{"compound": "orthorhombic NbCoSi", "space_group": "Pnma", "method": "DFT (r2SCAN)", "B0 [GPa]": 235, "shear elastic modulus [GPa]": 141, "Young's modulus E [GPa]": 352}